DFT results

[PBE+D3(BJ)] Hf1 S1 Se3 Sn1 in P3m1 (remark: without LO-TO splitting): highest optical phonon frequency at Γ = 320 cm-1
[DFT (r2SCAN)] cubic Laves phase NaAu₂ (remark: without LO-TO splitting): highest optical phonon frequency at Γ = 207 cm-1